Calculated properties

r2SCAN run on YMgB14 [Imma] finished: plasma frequency ωp = 2.61 eV, rms electron group velocity at EF = 4.39 ×10⁵ m/s, bulk resistivity × electron mean free path = 33.7 ×10⁻¹⁶ Ω m², minimum plasma frequency = 1.83 eV, Drude plasma energy (maximum over directions) = 3.20 eV, resistivity scaling figure of merit ρλ for the best axis = 22.3 ×10⁻¹⁶ Ω m²
r2SCAN run on Ca₂CoIr₃ [R3̄m] finished: plasma frequency ωp = 4.03 eV, rms electron group velocity at EF = 3.82 ×10⁵ m/s, bulk resistivity × electron mean free path = 13.1 ×10⁻¹⁶ Ω m², minimum plasma frequency = 3.39 eV, Drude plasma energy (maximum over directions) = 4.31 eV, resistivity scaling figure of merit ρλ for the best axis = 12.0 ×10⁻¹⁶ Ω m²
r2SCAN run on Mn₂TiS₄ [Imma] finished: plasma frequency ωp = 1.11 eV, rms electron group velocity at EF = 2.19 ×10⁵ m/s, bulk resistivity × electron mean free path = 92.4 ×10⁻¹⁶ Ω m², minimum plasma frequency = 0.77 eV, Drude plasma energy (maximum over directions) = 1.45 eV, resistivity scaling figure of merit ρλ for the best axis = 55.9 ×10⁻¹⁶ Ω m²
r2SCAN+rVV10 run on LaVSb3 [Pbcm] finished: plasma frequency ωp = 3.07 eV, rms electron group velocity at EF = 4.86 ×10⁵ m/s, bulk resistivity × electron mean free path = 33.2 ×10⁻¹⁶ Ω m², minimum plasma frequency = 0.80 eV, Drude plasma energy (maximum over directions) = 3.88 eV, resistivity scaling figure of merit ρλ for the best axis = 21.9 ×10⁻¹⁶ Ω m²
r2SCAN run on Zr₆AlSn₂ [P6̄2m] finished: plasma frequency ωp = 2.61 eV, rms electron group velocity at EF = 2.89 ×10⁵ m/s, bulk resistivity × electron mean free path = 22.2 ×10⁻¹⁶ Ω m², minimum plasma frequency = 1.71 eV, Drude plasma energy (maximum over directions) = 3.81 eV, resistivity scaling figure of merit ρλ for the best axis = 10.7 ×10⁻¹⁶ Ω m²
r2SCAN run on ZrPd₄As₂ [P4₂/mnm] finished: plasma frequency ωp = 3.70 eV, rms electron group velocity at EF = 3.25 ×10⁵ m/s, bulk resistivity × electron mean free path = 13.8 ×10⁻¹⁶ Ω m², minimum plasma frequency = 3.42 eV, Drude plasma energy (maximum over directions) = 4.19 eV, resistivity scaling figure of merit ρλ for the best axis = 10.1 ×10⁻¹⁶ Ω m²
r2SCAN run on YAgGe₂ [P4/mmm] finished: plasma frequency ωp = 6.12 eV, rms electron group velocity at EF = 8.45 ×10⁵ m/s, bulk resistivity × electron mean free path = 11.8 ×10⁻¹⁶ Ω m², minimum plasma frequency = 6.02 eV, Drude plasma energy (maximum over directions) = 6.31 eV, resistivity scaling figure of merit ρλ for the best axis = 10.5 ×10⁻¹⁶ Ω m²
r2SCAN run on Ca₁₁Re₄O₂₄ [I4₁] finished: plasma frequency ωp = 0.38 eV, rms electron group velocity at EF = 0.80 ×10⁵ m/s, bulk resistivity × electron mean free path = 324 ×10⁻¹⁶ Ω m², minimum plasma frequency = 0.37 eV, Drude plasma energy (maximum over directions) = 0.39 eV, resistivity scaling figure of merit ρλ for the best axis = 308 ×10⁻¹⁶ Ω m²
r2SCAN+rVV10 run on La₄BiSb₂Se [P2/m] finished: plasma frequency ωp = 3.09 eV, rms electron group velocity at EF = 6.47 ×10⁵ m/s, bulk resistivity × electron mean free path = 33.3 ×10⁻¹⁶ Ω m², minimum plasma frequency = 3.06 eV, Drude plasma energy (maximum over directions) = 3.12 eV, resistivity scaling figure of merit ρλ for the best axis = 32.7 ×10⁻¹⁶ Ω m²
r2SCAN run on Sc₂Zn₃Ge [Pmm2] finished: plasma frequency ωp = 4.21 eV, rms electron group velocity at EF = 4.48 ×10⁵ m/s, bulk resistivity × electron mean free path = 13.4 ×10⁻¹⁶ Ω m², minimum plasma frequency = 3.54 eV, Drude plasma energy (maximum over directions) = 5.01 eV, resistivity scaling figure of merit ρλ for the best axis = 9.78 ×10⁻¹⁶ Ω m²
r2SCAN run on Ta₇Ir₆ [R3̄m] finished: plasma frequency ωp = 2.76 eV, rms electron group velocity at EF = 2.41 ×10⁵ m/s, bulk resistivity × electron mean free path = 16.5 ×10⁻¹⁶ Ω m², minimum plasma frequency = 2.32 eV, Drude plasma energy (maximum over directions) = 2.96 eV, resistivity scaling figure of merit ρλ for the best axis = 14.6 ×10⁻¹⁶ Ω m²
r2SCAN run on Pd6PtAu3 [Pbam] finished: plasma frequency ωp = 4.70 eV, rms electron group velocity at EF = 3.72 ×10⁵ m/s, bulk resistivity × electron mean free path = 10.4 ×10⁻¹⁶ Ω m², minimum plasma frequency = 3.68 eV, Drude plasma energy (maximum over directions) = 5.57 eV, resistivity scaling figure of merit ρλ for the best axis = 7.18 ×10⁻¹⁶ Ω m²